First-principles data

Q: What does r2SCAN give for Ba$_4$Zr$_3$TeO$_{12}$ (Im$\bar{3}$m)?
A: The magnetic moment is 0.00 μB per atom.

Task: estimate the HSEsol result for Cd$_2$ZnSe$_2$S (Cmc2$_1$).
Answer: magnetic moment 0.00 μB per atom

Q: What does HSE06 give for LiTaOsSi (F$\bar{4}$3m)?
A: The magnetic moment is 0.00 μB per atom.

Task: estimate the rVV10 result for In$_2$AsTe$_4$ (R$\bar{3}$m).
Answer: magnetic moment 0.00 μB per atom

Task: estimate the vdW-DF3-opt2 result for Sn$_3$TeS$_6$ (C2).
Answer: magnetic moment 0.00 μB per atom

Task: estimate the r2SCAN result for ordered K$_{0.5}$Na$_{0.5}$VWO$_6$ (Pc).
Answer: magnetic moment 0.00 μB per atom

Q: What does r2SCAN give for NaTiO2 (Pmmn)?
A: The magnetic moment is 0.00 μB per atom.

Q: What does B3LYP give for Li$_5$Al$_3$B$_2$Te$_{10}$ (P1)?
A: The magnetic moment is 0.00 μB per atom.

Q: What does r2SCAN give for K$_4$BaZn$_6$P$_6$ (P312)?
A: The magnetic moment is 0.00 μB per atom.

Task: estimate the r2SCAN result for RbMoF$_4$ (P2$_1$/c).
Answer: magnetic moment 0.00 μB per atom

Task: estimate the r2SCAN+rVV10 result for ordered Sn$_{0.5}$Si$_{0.5}$As (R3m).
Answer: magnetic moment 0.00 μB per atom

Task: estimate the HSE06 result for ZnSb2Te (R3m).
Answer: magnetic moment 0.00 μB per atom

Q: What does r2SCAN give for HgIn$_2$Se$_2$ (P$\bar{6}$m2)?
A: The magnetic moment is 0.00 μB per atom.

Q: What does r2SCAN give for Al$_3$AsS$_6$ (P6$_3$)?
A: The magnetic moment is 0.00 μB per atom.

Task: estimate the HSE06 result for Pb$_2$TiO$_3$(TeO$_3$) (R3).
Answer: magnetic moment 0.00 μB per atom

Task: estimate the r2SCAN result for GaVO$_4$ (Pc).
Answer: magnetic moment 0.00 μB per atom

Task: estimate the r2SCAN result for Ca$_4$YScN$_4$ (P3m1).
Answer: magnetic moment 0.00 μB per atom

Q: What does r2SCAN give for G-La$_2$Si$_2$O$_7$?
A: The magnetic moment is 0.00 μB per atom.

Task: estimate the r2SCAN result for Mo3Tc2Si3 (I4/m).
Answer: magnetic moment 0.00 μB per atom

Q: What does r2SCAN give for TlGa$_3$Al$_4$I$_{16}$ (P1)?
A: The magnetic moment is 0.00 μB per atom.

Task: estimate the r2SCAN result for AgGa2Si2As5 (P21).
Answer: magnetic moment 0.00 μB per atom

Task: estimate the r2SCAN result for PtSnO$_4$ (I4$_1$md).
Answer: magnetic moment 0.00 μB per atom

Task: estimate the r2SCAN result for Ni$_3$InSn$_2$ (P6/mmm).
Answer: magnetic moment 0.00 μB per atom

Task: estimate the r2SCAN+rVV10 result for RhAsSe (Pbca).
Answer: magnetic moment 0.00 μB per atom

Task: estimate the r2SCAN result for ScNbN2 (R-3m).
Answer: magnetic moment 0.00 μB per atom

Task: estimate the r2SCAN result for Li7Mn4As6 (Pmm2).
Answer: magnetic moment 1.00 μB per atom

Q: What does r2SCANh give for TiB$_2$O$_5$ (Amm2)?
A: The magnetic moment is 0.00 μB per atom.

Task: estimate the r2SCAN result for ScZr$_2$N$_3$ (I4/mmm).
Answer: magnetic moment 0.00 μB per atom

Task: estimate the r2SCAN+rVV10 result for Lu$_3$Se$_2$S$_2$ (C2/m).
Answer: magnetic moment 0.00 μB per atom

Q: What does vdW-DF3-opt2 give for PtTeSe (P3m1)?
A: The magnetic moment is 0.00 μB per atom.

Q: What does r2SCAN+rVV10 give for CsAu2Cd2 (I4/mmm)?
A: The magnetic moment is 0.00 μB per atom.

Q: What does r2SCAN give for Na2HoF5 (C222) (remark: 4f moments left out)?
A: The magnetic moment is 0.00 μB per atom.